DFT results

crystal & system & method & remark & result \\
\hline
a-GaZnO (Ga:Zn = 5:1) & O atom (bonded to 2 Ga and 2 Zn at 1.91 to 2.06 Å), quenched structure 2, no defects & r2SCAN with semicore states & such values missed their lab check; a learned potential made the glass & quadrupole coupling C_Q of ¹⁷O 3.14 MHz \\
gaseous HfCl3(NMe2) & name: trichloro(dimethylamido)hafnium & CCSD(T)//ωB97X-D3(BJ) & not checked against measurements & vertical ionization energy 9.28 eV; adiabatic ionization energy 8.66 eV; adiabatic electron affinity 0.57 eV; anion vertical detachment energy 1.57 eV \\
amorphous form of InGaZnO$_{4}$ & O atom (bonded to 1 In, 2 Ga and 1 Zn; 2.58 Å from the defect) at an O vacancy holding two H (charge +2; as one H on metal and a hydroxyl; the missing O was bonded to 1 In, 1 Ga and 1 Zn; nearest metals Zn at 1.9 Å, Ga at 2.0 Å, In at 2.5 Å, Ga at 2.7 Å and Ga at 3.1 Å) & r2SCAN & not checked against measurements; a learned potential made the glass; without the cell's charged background, about 0.2 eV higher per unit of positive charge; with the core hole its sign may differ & initial-state O 1s binding-energy shift (relative to its element's mean in the defect-free film) 0.40 eV; initial-state O 1s binding-energy shift (relative to the same atom without the defect) 0.17 eV \\
bare Cu(111) & reaction [C2HN3]H* + RuO4 → [C2HN3]ORuO2(OH)* at a full inhibitor layer of 1,2,4-triazole (bound by triazole → C2H2N3* + ½ H2; 5.4 per nm²), 1.48 nm² cell, gas at 10 Pa & transition-state theory on r2SCAN+rVV10 & not checked against measurements; from a constrained structure, not a true saddle; with estimated vibrations & log10 of the net rate per site in s⁻¹, ignoring competing reactions (150 °C) -9.3; log10 of the net rate per site in s⁻¹, ignoring competing reactions (250 °C) -7.3; log10 of the net rate per site in s⁻¹, ignoring competing reactions (350 °C) -6.0 \\
clean cubic TaN(100) in a distorted geometry & N atom (bonded to N and O, and to Ta of the surface) of intact adsorbed N2O, surface concentration Γ = 0.65 nm⁻² & RPBE ΔSCF on r2SCAN+rVV10 geometries & not checked against measurements; the thin slab distorts; the surface is metastable, as it has a lower form; the slab is probably too thin, so it may be 0.4 eV off; at best metastable, as a reacted form is lower & core-level N 1s binding-energy shift (relative to N bonded to N and O in gaseous N2O, after adding the adsorbate-free surface's work function) -9.55 eV \\
one H2O inserted into the amorphous In$_{2}$O$_{3}$ network as either an intact molecule or a pair of hydroxyls & at a site beside a void where it rests at charge 0 as two hydroxyls, with O bonded to In at 2.19 Å, In at 2.20 Å, In at 2.62 Å, and O bonded to In at 2.21 Å, In at 2.23 Å & DD-PBE0 & a learned potential made the glass; not checked against measurements, and a related check on crystals missed; one site in one model & energy as two hydroxyls less that as the whole molecule -0.37 eV \\
Co(0001) with 1.2 I per nm² on its terrace & etch step *Co + *I → CoI(g) (the Co is an adatom, and takes I from the terrace), 0.84 nm² cell & r2SCAN+rVV10 & - & zero-point correction to the activation barrier -0.01 eV \\
wurtzite GaN doped with 25% Sc on the cation sites, with the dopants aligned in continuous columns along the c axis & unstressed, Ga$_{36}$Sc$_{12}$N$_{48}$ simulation cell, collective (uniform) polarization switching through a layered hexagonal intermediate structure & PBEsol & - & spontaneous polarization (half the charge switched along c) 121.0 μC/cm² \\
F/a-Al$_{2}$O$_{3}$ at 7.2 F atoms nm⁻² & B atom (in BCl2; bonded to 2 Cl, and to O of the surface) of reacted BCl3 (split into BCl2 (on O) and Cl (on Al)), surface concentration Γ = 0.90 nm⁻² & r2SCAN+rVV10 & one small patch, and a learned potential made the glass; the surface is metastable, as it has a lower form; other products may be lower & shortest bond length B-Cl 1.75 Å; longest bond length B-Cl 1.84 Å; bond length B-O (to the surface) 1.31 Å; height above the adsorbate-free surface's top heavy atom 0.7 Å \\
polar orthorhombic (Pca21) Hf0.5Zr0.5O2 with Mo on 12.5% of the cation sites and compensating vacancies on 6.25% of the cation sites & stress-free, one quasi-random Zr14Hf12Mo4O64 cell, single domain, axis 1 the long one and 3 along the polarization as counted from fluorite & PBEsol & not checked against measurements & elastic constant C44 58 GPa; elastic constant C55 25 GPa; elastic constant C66 68 GPa \\
B2 RuAl & substitutional Li impurity at the Ru site (Li$_{Ru}$) & RPBE & not checked against measurements & relaxation volume 1.7 Å³; slope of the formation energy with tensile biaxial strain in the (001) plane -22 meV/%; slope of the formation energy with tensile strain under uniaxial stress along [100] -7 meV/% \\
substitutional Mo at a site 4.4 Å below the Ru(10$\bar{1}$1) surface & - & rev-vdW-DF2 & this method missed its lab check on pure metals & substitution energy (Mo taken from solid Mo, Ru returned to solid Ru) -0.28 eV \\
the gas-phase reaction RhCp(CO)2 → Rh(CO)2 + Cp & - & a collision-limit estimate on CCSD(T)//PBE0-D3(BJ) with Lindemann falloff & not checked against measurements & log10 of an upper bound on the rate constant in s⁻¹ (300 °C, in 100 Pa of N2) -15.5 \\
cleavage of one I atom from adsorbed TiNI to form TiN* and I* on the N/Ti termination of TiN(100) & - & RPBE//rev-vdW-DF2 & no saddle was found on the path & energy of the proposed path's top above the adsorbed reactant 1.13 eV \\
cyclo[CCHCHCHCHCH] ring on the Ru/Si termination of CsCl-type RuSi(110) & - & r2SCAN+rVV10//rev-vdW-DF2 & the same calculation in rev-vdW-DF2 missed its lab check & formation energy (against CH4(g) and H2(g)) 7.02 eV \\
ferroelectric orthorhombic HfO$_{2}$ & O vacancy (V$_{O}$), charge -1, spin 1/2, on the O site with 4 Hf at a mean 2.18 Å, about C1 symmetry, nucleus: Hf with 6 O at 2.10 to 2.22 Å, 3.31 Å from the atom with the most spin & HSE06 & hardly checked against measurements for such a metal; the electron may be partly the host's own; the orbital term is left out, and may be large; the isotropic part lacks core polarization & principal ¹⁷⁷Hf hyperfine value (smallest in size) -9.89 MHz; principal ¹⁷⁷Hf hyperfine value (middle in size) -22.2 MHz; principal ¹⁷⁷Hf hyperfine value (largest in size) -29.5 MHz \\